{"formula": "InCoIrHf (110)", "sg": "#216", "case": "9.0 Å slab", "xc": "DFT (r2SCAN)", "remark": "doubtful", "work function Φ [eV]": 4.21}
{"formula": "Ni8Co4Fe (100)", "sg": "#12", "case": "7.8 Å slab", "xc": "DFT (r2SCAN)", "net magnetic moment μ [Bohr magnetons per atom]": 1.28}